{"compound": "cubic Y2O3", "space_group": "Ia-3", "system": "N on O's site next to interstitial H, charge -1, spin 1/2, about C1 symmetry, nucleus: Y with 6 O at 2.27 to 2.35 Å, 3.76 Å from the atom with the most spin", "method": "PBEsol on HSE06 geometries", "remark": "hardly checked against measurements for such a metal; this charge is never the stable one; the orbital term is left out, and may be large; the isotropic part lacks core polarization", "isotropic ⁸⁹Y hyperfine coupling a [MHz]": -37.9, "axial ⁸⁹Y hyperfine coupling b (A∥ = a + 2b) [MHz]": -1.40}